Computed values

According to r2SCAN meta-GGA, a Si dangling bond back-bonded to three C atoms near the interface of SiO<sub>2</sub> on the polar (0001) and (000-1) faces of 4H-SiC (0.8 Å into the 4H-SiC from interface 1, the Si face, (0001), of 4H-SiC against SiO2, total charge -1, reaction: Si-H → bare Si + H in a nearby bond) (remark: one path at one site in one model; more than one step, with one saddle converged; the same calculation in HSE06 missed its lab check) has an energy of the transition state relative to the neutral passivated site alone and an electron at the conduction edge of 4H-SiC of 3.86 eV.